FeNb₂NiSn₂ (space group I-42d) | r²SCAN | mean on site force constant (Nb) 201 N/m | mean on site force constant (Fe) 216 N/m | mean on site force constant (Ni) 181 N/m | mean on site force constant (Sn) 201 N/m
GeSe₂ (space group Ibam), hole transport | HSE06 with spin–orbit coupling | highest power factor over relaxation time (with a coefficient of at least 100 microvolt per K, 300 K) 14 ×10¹⁰ W/(m K² s)
GdO₆RhSr₃ (space group R-3c), at 300 K | r²SCAN | frequency below which heat is carried in 100 nm grains (50%) 78 cm-1 | frequency below which heat is carried in 100 nm grains (90%) 199 cm-1
Ca₂O₄Pt (space group Cmmm) | r²SCAN with spin–orbit coupling | undoped Seebeck coefficient (900 K) 74 μV/K
SrPb2O2Se (space group P21/m) | r²SCAN | rms displacement along one axis at 298 K (Sr) 0.112 Å | rms displacement along one axis at 298 K (Pb) 0.115 Å | rms displacement along one axis at 298 K (O) 0.114 Å | rms displacement along one axis at 298 K (Se) 0.152 Å
GaIn₇P₈ (space group F-43m) | r²SCAN+rVV10 and r²SCAN | strongest infrared line 305 cm-1 | strongest infrared line's intensity 5655 km/mol | total infrared intensity 6210 km/mol | highest polar longitudinal frequency 350 cm-1
Sc5Sb3S (space group P63/mcm) | r²SCAN | vibrational free energy (50 K) 32 meV/atom | vibrational free energy (100 K) 28 meV/atom | vibrational free energy (200 K) 10 meV/atom | vibrational free energy (298 K) -19 meV/atom | vibrational free energy (600 K) -150 meV/atom | vibrational free energy (1000 K) -383 meV/atom
La₂O₅Sr₂ (space group Cmce) | r²SCAN | rms displacement along one axis at 298 K (Sr) 0.088 Å | rms displacement along one axis at 298 K (La) 0.073 Å | rms displacement along one axis at 298 K (O) 0.100 Å